Simulation summary

* low-cristobalite SiO₂ (101) facet terminated by single silanols at 4.9/nm², surface O atom (bonded to Si, and to Si of the adsorbate; 0.1 Å above the adsorbate-free surface's top heavy atom) beside the adsorbed product of the step O-SiH2(NEt2)* + N2O → O-SiH(NEt2)(OH)* + N2 (earlier: SiH2(NEt2)2 binds at O-H and loses NEt2 as HNEt2), surface coverage 0.61 nm⁻²: r2SCAN+rVV10 (remark: the product may have lower forms) bond length O-Si 1.60 Å, bond length O-Si (to the adsorbate) 1.62 Å